Calculated properties

Compound, Symmetry, Case, Method, Substitutional energy [eV]
Cd2SeTe, P3m1, "S substituting for Se, 1 in 9", PBEsol, 0.00